First-principles data

When isolated Ir(ads) on biaxially strained Cu(110) (ε = −3%, compressive) is calculated with transition-state theory on RPBE with r2SCAN+rVV10's prefactor (remark: not checked against measurements; the adatom is metastable, as it's lower once it enters or rearranges the surface; the adatom is partly embedded, or the surface buckles under it; the prefactor is assumed, and may be tenfold off; only a scale, as the barrier is under 3 kT), the exchange frequency per pathway with a surface atom at 100 °C is 3.8e+11 s⁻¹, the exchange frequency per pathway with a surface atom at 250 °C is 8e+11 s⁻¹ and the exchange frequency per pathway with a surface atom at 400 °C is 1.2e+12 s⁻¹.